PET-OMat-S+D3(BJ) (machine-learned potential) gives PtSeSO8 (space group Cm, monoclinic) (-0.8% (010) biaxial strain) a lowest zone-center optical phonon frequency (negative if imaginary) of 78.46 cm⁻¹.
GGA-PBEsol gives ScZr3N (space group Pm-3m, cubic) (remark: without LO-TO splitting) a top zone-centre optical mode of 497 cm⁻¹.
GGA-PBEsol gives Hf5Cr (space group Cmmm, orthorhombic) (at the lattice parameters of Ti5Cr) a density of states within about 0.2 eV of the Fermi energy of 1.080 states/eV per atom.
MACE-MPA-0 (machine-learned potential) gives NbV2Au3 (space group P4/mmm) a bulk modulus B of 163 GPa.